DFT results

Compound & Theory & Remark & Harmonic Gibbs free energy of adsorption at 10 Pa and 200 °C [eV] & Harmonic Gibbs free energy of adsorption at 10 Pa and 300 °C [eV] & Harmonic Gibbs free energy of adsorption at 10 Pa and 400 °C [eV] \\
\hline
BH2F_ads on molybdenum (111) & r2SCAN+rVV10//rev-vdW-DF2 & the same calculation in rev-vdW-DF2 missed its lab check on binding energies & -1.03 & -0.77 & -0.52 \\